First-principles data

AlN, Cd on the Al site (Cd_Al), charge +1, spin 1, about C1 symmetry, nucleus: Al with 4 N at 1.87 to 1.89 Å, 1.89 Å from the atom with the most spin, the higher in isotropic coupling's size of 2 such; r2SCAN on HSE06 geometries; quadrupole coupling eQVzz/h of ²⁷Al: 3.79 MHz; net spin on the atom (in its Voronoi cell): -0.001 electrons
ferroelectric Pca2_1 ZrO2(001) film sandwiched between N-terminated TiN(111) electrodes under short-circuit conditions, 8 cation planes thick, rock-salt TiN strained to fit the film, abrupt single-domain model, polarization counted from cubic fluorite, at the interface that the polarization points toward; r2SCAN+rVV10 (remark: not checked against measurements; an electrode reconstructed; the film reconstructed here); distance from the film's outermost cations to the electrode's first plane: 2.12 Å; buckling of the electrode's first plane: 0.12 Å; Bader charge of the nearer half of the electrode: -3.53 e/nm²; mean Bader charge of the film's outermost O: -1.26 e; greatest height of the film's O beyond its outermost cations: 0.49 Å
pristine (100) face of TiC, ordered monolayer of the thiol C8H18S (R-SH → RS* + ½ H2, R = octyl); r2SCAN+rVV10 on rev-vdW-DF2 geometries (remark: this kind of calculation missed its lab check); packing density with the lowest energy per molecule (out of 3.57, 4.29 and 5.36): 3.57 molecules/nm²
hydroxylated α-cristobalite SiO2(101) (single silanols, 4.9 OH/nm²), band of the O-H stretch of hydrogen-bonded OH bonded to Si (one mode per cell) at the reacting site before the step O-HfCl3* + tBuOH → O-HfCl2(OtBu)* + HCl (earlier: HfCl4 binds at O-H and loses Cl as HCl), cell area 1.6 nm²; PBEsol (remark: not checked against measurements); infrared intensity (per cell, field normal to the surface): 140 km/mol
antipolar orthorhombic (Pbca) Hf0.5Zr0.5O2 with Ba on 6.25% of the cation sites and W on 6.25% of the cation sites, stress-free, one quasi-random Hf14Zr14Ba2W2O64 cell; HSE06 on r2SCAN+rVV10 geometries (remark: not checked against measurements); calculated band gap (counting any defect levels): 3.43 eV
a-In-Ga-O (cation ratio In:Ga = 1:5), nearest metal to an H on metal at an O vacancy holding one H (charge +1); LAK on r2SCAN geometries (remark: such values missed their lab check; a learned potential made the glass; some sites aren't minima in HSE06; some sites include a lasting rearrangement of the glass); size of the quadrupole coupling C_Q of ⁷¹Ga (mean over 24 sites where that is Ga): 18.9 MHz; size of the quadrupole coupling C_Q of ⁷¹Ga (lowest of 24 sites where that is Ga): 7.3 MHz; size of the quadrupole coupling C_Q of ⁷¹Ga (highest of 24 sites where that is Ga): 36.3 MHz; scatter (1σ) of the size of the quadrupole coupling C_Q of ⁷¹Ga (over 24 sites where that is Ga): 7.3 MHz; size of the quadrupole coupling C_Q of ⁷¹Ga (mean over the 16 sites where it's bonded to 3 O and 1 H): 19.8 MHz; size of the quadrupole coupling C_Q of ⁷¹Ga (mean over the 8 sites where it's bonded to 4 O and 1 H): 17.2 MHz
aqueous conversion of [Fe(C6H6NO6)(H2O)2] (distorted octahedral, sextet, ligand bound by 1 amine N and 3 carboxyl O) to [Fe(C6H6NO6)(H2O)3] (capped octahedral, sextet, ligand bound by 1 amine N and 3 carboxyl O), balanced by liquid water; ligand, in any protonation state: nitrilotriacetate; LC-ωPBE-D3(BJ)/SMD//B3LYP-D4 with no outer waters (remark: not checked against measurements); standard Gibbs energy change at 25 °C: 17.1 kJ/mol
amorphous In-Ga-Zn oxide (In:Ga:Zn = 1:4:1), O atom (bonded to 3 Ga and 1 Zn; 2.61 Å from the defect) at an O vacancy (charge 0; the missing O was bonded to 2 Ga and 1 Zn; nearest metals Ga at 1.6 Å, Zn at 1.7 Å, Ga at 2.2 Å, Ga at 2.6 Å and In at 3.3 Å); LAK on r2SCAN geometries (remark: such values missed their lab check; a learned potential made the glass); quadrupole coupling C_Q of ¹⁷O: -2.77 MHz
MoO2Cl2* + Si* → MoO2Cl* + SiCl* on Mo3Si(110) (Si termination, precovered with 8.9 Si per nm²), surface cell area 1.35 nm²; rev-vdW-DF2 (remark: this method missed its lab check on clean surfaces' barriers; the surface itself rearranges; the layer rearranges into a higher form than its reference, and a lower one may exist; a lower path, on which other bonds change too, may exist; further bonds break past the saddle); energy of the transition state less that on the clean surface, both relative to the gas: 0.72 eV
Sc(OH)F(H2O)–NHSc(OH)2(H2O) + H3O⁺(aq) (Sc–N acid hydrolysis, ScN cluster model), explicit solvation by 3 extra waters, 1 molar etchant, hydrolytic mechanism; PBE0-D3(BJ)/SMD//B3LYP-D4 (remark: this method missed its lab check; the metal has fewer neighbors than in many solids, so may react far more easily than its film; the metal may hold too few waters; ωB97M-V's barriers on metals are below measured ones; forms with a further bridge, which can be much lower, were left out); Gibbs energy barrier at 25 °C (largest rise from the reactants or any minimum reached first): 50.2 kJ/mol; log10 of the Eyring rate per bond in s⁻¹ (25 °C, 1 mol/L of etchant): 4.0
La2O3(0001) (hexagonal, hydroxylated, 10.0 OH/nm²), Hf atom (bonded to 4 Cl, and to 2 O of the surface) of intact adsorbed HfCl4, 0.83 nm⁻² coverage; r2SCAN on r2SCAN+rVV10 geometries (remark: one of several forms of this termination; the surface is metastable, as it has a lower form; a bond of the surface opens; a little less sure, as it converged slowly); Bader charge of Hf (with the core hole, counting its charge): 2.51 e; adsorbate's gain of Bader electrons with the core hole (which overstates the charge transfer): 0.43
a-Ga2O3, Ga atom (bonded to 5 O at 1.83 to 2.01 Å), pristine structure from quench run 5; LAK on r2SCAN geometries (remark: such values missed their lab check; a learned potential made the glass); quadrupole coupling C_Q of ⁷¹Ga: -8.4 MHz
bare monoclinic WO3(001), ordered monolayer of the carboxylic acid C7HF5O2 (R-COOH → RCOO* + H*, R = pentafluorophenyl, H* on a surface anion); BEEF-vdW on rev-vdW-DF2 geometries (remark: this kind of calculation missed its lab check; at one density or more, protons moved, so the layer isn't quite the equation's product); packing density with the lowest energy per molecule (out of 1.84 and 3.69): 3.69 molecules/nm²
substitutional gallium (Ga_Al) near the interface in an amorphous Al2O3-on-InGa3Zn2O8 stack, both layers amorphous, within a-Al2O3, 0.3 Å beyond interface 2, first shell of 4 O; r²SCAN (remark: one site in one model; one charge is only metastable; the glass itself may hold the carrier; the same calculation in HSE06 missed its lab check); transition level above valence band of amorphous InGa3Zn2O8 (+1/0): 0.07 eV
β-Si3N4 (0001) facet functionalized with NH2 at 6.0/nm² and NH at 6.0/nm², W atom (in a molecule with no bond to the surface; bonded to 4 N) of intact adsorbed W(NtBu)2(NMe2)2, 0.67 nm⁻² coverage; PBEsol ΔSCF on r2SCAN+rVV10 geometries (remark: not checked against measurements; less sure for a transition metal in a compound); core-level W 4f7/2 binding-energy shift (relative to W bonded to 4 N in gaseous W(NtBu)2(NMe2)2): -0.67 eV
amorphous In-Zn oxide (In:Zn = 1:2), O atom (neighbours Zn at 1.96 Å (which has 4 O), Zn at 1.99 Å (4 O), Zn at 1.99 Å (5 O), In at 2.19 Å (4 O); 2.51 Å from the defect) at an O vacancy with one H 2.9 Å away (charge -1; as H on metal; the missing O was bonded to 1 In and 3 Zn; the metals nearest to the vacant site are Zn at 1.5 Å, Zn at 1.6 Å, Zn at 1.9 Å, In at 2.7 Å and In at 2.9 Å); r²SCAN (remark: not checked against measurements; a learned potential made the glass; metals trap two of the electrons, and in HSE06 such forms are almost never as stable as charge +1; without the cell's charged background, about 0.2 eV higher per unit of positive charge; with the core hole its sign may differ); initial-state O 1s binding-energy shift (relative to its element's mean in the defect-free film): 0.01 eV; initial-state O 1s binding-energy shift (relative to the same atom without the defect): -0.44 eV
monoclinic ZrO2(-111) hydroxylated to 4.5 bridged OH groups/nm², C atom (bonded to 3 H and C; one of 2 alike) of intact adsorbed AlMe2(OiPr), 0.75 nm⁻² coverage; PBEsol ΔSCF on r2SCAN+rVV10 geometries (remark: its lab check passed, but had no case like this; a bond of the surface opens); core-level C 1s binding energy (from the vacuum level of the adsorbate-free surface, calibrated to one measured line): 289.27 eV
exchange reaction RuF5(g) + Al(C2H5)3(g) → Ru(C2H5)F4(g) + Al(C2H5)2F(g); ωB97M-V//ωB97X-D3(BJ) (remark: not checked against measurements; DFT didn't confirm the whole path; spin-contaminated; part of the path wasn't followed, so the barrier may be higher); transition-state enthalpy at 298 K (relative to the separated reactants, quartet path): -239.7 kJ/mol
a-Ga-Zn-O (cation ratio Ga:Zn = 2:1), O atom (bonded to 2 Ga and 1 Zn; to 2 Ga without the defect; 3.67 Å from the defect) at an O vacancy with one H 3.6 Å away (charge -1; as H on metal; the missing O was bonded to 2 Ga and 1 Zn; the metals nearest to the vacant site are Ga at 1.5 Å, Ga at 1.6 Å, Zn at 2.1 Å, Ga at 3.2 Å and Ga at 3.2 Å); r²SCAN (remark: not checked against measurements; a learned potential made the glass; metals trap two of the electrons; includes a lasting rearrangement of the glass; without the cell's charged background, about 0.2 eV higher per unit of positive charge; with the core hole its sign may differ); initial-state O 1s binding-energy shift (relative to its element's mean in the defect-free film): -0.50 eV; initial-state O 1s binding-energy shift (relative to the same atom without the defect): -0.52 eV
splitting of surface-bound TiBr4 into surface-bound TiBr3 and one bromine adatom on the Si termination of C54-TiSi2(111) precovered with N(CH3)2 at an areal density of 3.7 nm⁻², surface cell area 1.36 nm²; harmonic transition-state theory on optB88-vdW//rev-vdW-DF2 (remark: the same calculation in rev-vdW-DF2 missed its lab check on clean surfaces' barriers; the surface itself rearranges; the layer rearranges into a higher form than its reference, and a lower one may exist; the barrier may be far too high, as the top wasn't joined to the reactant; no saddle, as the path falls straight to the products; may be too fast, as any rise to the separated fragments isn't counted); log10 of the reaction probability per collision from the gas (300 °C, if the layer doesn't block it): -8.3
gaseous TeH(NHtBu), name: (tert-butylamido)hydridotellurium; PBE0-D3(BJ)//ωB97X-D3(BJ) (remark: not checked against measurements; the ion is at best metastable); adiabatic ionization energy: 7.38 eV
one additional B atom incorporated in an amorphous Ta36Si14N50 matrix, averaged over cells, excluding ZPE; r²SCAN (remark: not checked against measurements; the glass itself settled at a site, which makes this unsure; the glass itself settled at a saddle, which makes this unsure; a most stable site has a host atom moved to another place, and a lower one may have been missed; for H in metallic glasses such barriers are mostly above the measured ones; a learned potential made the glass); activation energy of diffusion: 2.76 eV
WC [P-6m2], unsupported (0001) film with a thickness of 1.28 nm, made, 9 atomic planes, W termination on each side, ordered Cl adsorption on the top surface at 6.8 atoms nm⁻²; RPBE on rescaled r2SCAN geometries (remark: not checked against measurements; the adsorbed atoms are so close that they probably repel and overlap); adsorption energy per Cl atom (against ½ Cl2, negative if bound, without zero-point energy): -2.09 eV
o-phase Hf0.5Zr0.5O2 MIM stack (TiN(111) electrodes, O excess of 5.6 atoms nm⁻²), N atom (bonded to 3 Ti at 1.93 to 2.00 Å and 1 Hf at 2.08 Å; 2.3 Å from the defect's centre; 0.7 Å outside the electrode's outer plane that the polarization points towards) at interstitial F (1.6 Å into the electrode from the electrode's outer plane that the polarization points towards) in a stack; r²SCAN (remark: one small model of the interface; the oxide has a head-to-head domain wall; includes a wider rearrangement of the stack; atoms move off their sites; the defect has rebonded away from its first site); Bader charge of N (ground state): -1.59 e